{"formula": "PbCu2TeO6", "sg": "P1", "xc": "r²SCAN", "CBM effective mass [m₀]": 2.20}
{"formula": "Na₂SrIrO₄", "sg": "I-4m2, No. 119", "xc": "r²SCAN", "CBM effective mass [m₀]": 23.00}
{"formula": "PtOF2", "sg": "Pca21", "xc": "r2SCAN+rVV10", "CBM effective mass [m₀]": 2.20}
{"formula": "copper(II) tetracyanoborate", "sg": "C2/m, No. 12", "xc": "r2SCAN+rVV10", "CBM effective mass [m₀]": 17.00}
{"formula": "TlBi2O4Br", "sg": "P4/mmm", "xc": "r²SCAN", "CBM effective mass [m₀]": 0.31}
{"formula": "MgAs2Se4", "sg": "C2/m", "xc": "r²SCAN", "CBM effective mass [m₀]": 0.19}
{"formula": "RbPd₂S₃", "sg": "R-3m, No. 166", "xc": "r²SCAN", "CBM effective mass [m₀]": 0.52}
{"formula": "CsPd(SO₄)₂", "sg": "C2/m, No. 12", "xc": "r²SCAN", "CBM effective mass [m₀]": 2.10}
{"formula": "Hf(H₂PO₄)(PO₄)·2H₂O", "sg": "P2₁, No. 4", "xc": "r2SCAN+rVV10", "CBM effective mass [m₀]": 3.90}
{"formula": "Pb₂CuNpS₅", "sg": "Cmc2₁, No. 36", "xc": "r²SCAN", "CBM effective mass [m₀]": 3.20}
{"formula": "CuBr", "sg": "P63/mmc", "xc": "r²SCAN", "CBM effective mass [m₀]": 0.20, "experiment": "CuBr (zincblende, F-43m): electron mass = 0.2 m_e"}
{"formula": "SrLaAgSe₃", "sg": "P2₁/m, No. 11", "xc": "r2SCAN+rVV10", "CBM effective mass [m₀]": 0.54}